Simulation summary

hexagonal AuPt (space group P-6m2, hexagonal), (11-20) surface, 9.7 Å slab by EAM (force field) → surface energy per unit area 0.80 J m⁻²
rhombohedral YLuAsBi (space group R3m, rhombohedral), (11-20) surface, 6.3 Å slab by DFT (PBE) → surface energy per unit area 1.12 J m⁻²
rhombohedral TiWC2 (space group R-3m, rhombohedral), (11-20) surface, 9.1 Å slab by DFT (PBE) (remark: doubtful: it includes the strain energy of another functional's geometry) → surface energy per unit area 2.95 J m⁻²
α-quartz SiO2 (space group P3_221, trigonal), (0001) surface, 16.4 Å slab by PW91 (remark: doubtful: it includes the strain energy of another functional's geometry) → surface energy per unit area 2.25 J m⁻²; vs experiment: SiO2 (quartz, P3121): mean surface energy 0.78 J/m² (powder)
tetragonal In2CdSe4 (space group I-42m, tetragonal), (101) surface, 10.6 Å slab by revTPSS (remark: doubtful: it includes the strain energy of another functional's geometry) → surface energy per unit area 0.40 J m⁻²
trigonal Al2GaNi2 (space group P3m1, trigonal), (11-20) surface, 8.0 Å slab by SevenNet-0 (machine-learned potential) → surface energy per unit area 1.09 J m⁻²
corundum-type In2O3, (0001) surface, 9.7 Å slab by MACE-MPA-0 (machine-learned potential) → surface energy per unit area 1.13 J m⁻²
orthorhombic PdTiSi2 (space group Pmc2_1, orthorhombic), (010) surface, 4.8 Å slab by DFT (PBE) → surface energy per unit area 1.17 J m⁻²
rhombohedral AlGa2In2As5 (space group R3m, rhombohedral), (11-20) surface, 6.2 Å slab by AM05 (remark: doubtful: it includes the strain energy of another functional's geometry) → surface energy per unit area 0.60 J m⁻²
monoclinic InAl5As6 (space group Cm, monoclinic), (010) surface, 12.2 Å slab by revPBE (remark: doubtful: it includes the strain energy of another functional's geometry) → surface energy per unit area 0.64 J m⁻²
trigonal Al2SrSi2 (space group P-3m1, trigonal), (11-20) surface, 4.2 Å slab by DFT (PBEsol) → surface energy per unit area 0.89 J m⁻²
trigonal ZnCdS2 (space group P3m1, trigonal), (11-20) surface, 3.9 Å slab by DFT (PBEsol) → surface energy per unit area 0.34 J m⁻²
HfSiC2 (space group R3m), (11-20) surface, 6.6 Å film by DFT (r2SCAN) → surface energy per unit area 1.69 J m⁻²
monoclinic MoVH (space group Cm, monoclinic), (010) surface, 6.3 Å slab by AM05 → surface energy per unit area 3.06 J m⁻²
YScInN3 (space group P3m1), (11-20) surface, 6.6 Å film by MACE-MPA-0+D3(BJ) (machine-learned potential) → surface energy per unit area 2.14 J m⁻²
rhombohedral InBP2 (space group R3m, rhombohedral), (11-20) surface, 5.4 Å slab by r2SCAN+rVV10 (remark: doubtful: it includes the strain energy of another functional's geometry) → surface energy per unit area 0.37 J m⁻²
monoclinic Zr5HfN6 (space group C2/m, monoclinic), (010) surface, 14.5 Å slab by PET-OMAD-S (machine-learned potential) → surface energy per unit area 2.77 J m⁻²
orthorhombic Li2NaKTe2 (space group Pmma, orthorhombic), (110) surface, 9.3 Å slab by PBE+D3(BJ) (remark: doubtful: it includes the strain energy of another functional's geometry) → surface energy per unit area 0.49 J m⁻²
orthorhombic TiNiSi (space group Pnma), (100) surface, 12.3 Å film by DFT (PBE) → surface energy per unit area 2.66 J m⁻²
trigonal Sn3Cu2AuNi6 (space group P-3m1, trigonal), (10-10) surface, 10.9 Å slab by DFT (PBEsol) → surface energy per unit area 1.56 J m⁻²
cubic WNb3 (space group Fm-3m, cubic), (110) surface, 9.2 Å slab by DFT (PBE) → surface energy per unit area 2.35 J m⁻²
rhombohedral HfBaO2 (space group R3m, rhombohedral), (11-20) surface, 3.7 Å slab by MACE-MPA-0 (machine-learned potential) → surface energy per unit area -0.05 J m⁻²
orthorhombic ScLa3 (space group Imm2, orthorhombic), (100) surface, 3.6 Å slab by DFT (r2SCAN) (remark: doubtful: it includes the strain energy of another functional's geometry) → surface energy per unit area 0.88 J m⁻²
orthorhombic CoFe3 (space group Cmmm, orthorhombic), (010) surface, 7.9 Å slab by EAM (force field) → surface energy per unit area 1.60 J m⁻²